AuBe5-type GdCu5: theory against experiment

Lattice constant a: calculated: DFT-PBEsol 6.958 Å | lab: 7.06 Å (AuBe5 type)